Calculated properties

1. Ga0.9Mg0.1O1.45/4H-SiC interface: dielectric-dependent PBE0 (remark: a learned potential made the glass) calculated E_g of the dielectric 4.825 eV
2. Al0.8Hf0.2O1.6/4H-SiC interface: dielectric-dependent PBE0 (remark: a learned potential made the glass) calculated E_g of the dielectric 7.077 eV